{"compound": "Co2NiGa3", "space_group": "P4/mmm", "system": "(110) surface, 3.9 Å film", "method": "HSE06", "density of states N(E) averaged over approximately E_F ± 0.2 eV [states/eV per atom]": 0.270, "spin polarization around the Fermi energy [%]": -2.31, "largest on-site spin moment [Bohr magnetons]": 1.854}